Computed values

r2SCAN meta-GGA run on underdense amorphous InGaZnO4 of density 5.24 g/cm³, In atom (bonded to 5 O; 3.88 Å from the defect) at an O vacancy holding two H (charge 0; as two H on metals; the missing O was bonded to 2 Ga and 1 Zn; nearest metals Ga at 1.9 Å, Zn at 2.1 Å, Ga at 2.2 Å, In at 3.4 Å and Ga at 3.7 Å) (remark: not checked against measurements; a learned potential made the glass; with the core hole its sign may differ) finished: In 1s XPS binding energy shift (initial-state approximation) referenced to the mean of all In sites in the defect-free film = -0.46 eV, initial-state In 1s core-level shift (CLS) from the same atom's binding energy in the pristine structure = 0.05 eV